## cubic zirconium carbide (ZrC) in No. 225, vacancy-mediated Mn diffusion, on the Zr sublattice, in a pair with one Zr vacancy
PBEsol on r2SCAN geometries results
magnetic moment of Mn at the transition state: 1.44 Bohr magnetons